When HfCoSi3 (Cmmm) is calculated with r²SCAN, the colour CIELAB (L*) is 75, the colour CIELAB (a*) is 0.00, the colour CIELAB (b*) is 1 and the colour CIELAB (C*) is 1.

When Sr2ZnIn (P4/mmm) is calculated with r²SCAN, the colour CIELAB (L*) is 82, the colour CIELAB (a*) is 1, the colour CIELAB (b*) is -3 and the colour CIELAB (C*) is 3.

We ran r²SCAN on BaCu3 (R-3m) and found that its colour CIELAB (L*) is 77, its colour CIELAB (a*) is 4, its colour CIELAB (b*) is -1 and its colour CIELAB (C*) is 4.

When ordered LaGe0.5Si1.5 (Fmmm) is calculated with r²SCAN, the colour CIELAB (L*) is 83, the colour CIELAB (a*) is -1, the colour CIELAB (b*) is 7 and the colour CIELAB (C*) is 7.

We ran r²SCAN on LaMg6Cu6 (Immm) and found that its colour CIELAB (L*) is 85, its colour CIELAB (a*) is 1, its colour CIELAB (b*) is 6 and its colour CIELAB (C*) is 6.

We ran r²SCAN on MgRuGa2 (P21/c) and found that its colour CIELAB (L*) is 73, its colour CIELAB (a*) is 3, its colour CIELAB (b*) is 4 and its colour CIELAB (C*) is 5.

When TmAgSi (P-62m) is calculated with r²SCAN, the colour CIELAB (L*) is 74, the colour CIELAB (a*) is 0.00, the colour CIELAB (b*) is -1 and the colour CIELAB (C*) is 1.

We ran r²SCAN+rVV10 on Ga2BiAs (R3m) and found that its colour CIELAB (L*) is 70, its colour CIELAB (a*) is 1, its colour CIELAB (b*) is 0.00 and its colour CIELAB (C*) is 1.

We ran r²SCAN on HfNbMoIr (F-43m) and found that its colour CIELAB (L*) is 81, its colour CIELAB (a*) is 0.00, its colour CIELAB (b*) is -5 and its colour CIELAB (C*) is 5.

We ran r²SCAN on La2MgIr4Ga3 (P-4m2) and found that its colour CIELAB (L*) is 77, its colour CIELAB (a*) is 2, its colour CIELAB (b*) is -5 and its colour CIELAB (C*) is 5.

We ran r²SCAN on Y3CuAl4 (Pmmn) and found that its colour CIELAB (L*) is 78, its colour CIELAB (a*) is 1, its colour CIELAB (b*) is 4 and its colour CIELAB (C*) is 4.

When BaLaAu2Sn2 (P-3m1) is calculated with r²SCAN, the colour CIELAB (L*) is 69, the colour CIELAB (a*) is 6, the colour CIELAB (b*) is 5 and the colour CIELAB (C*) is 8.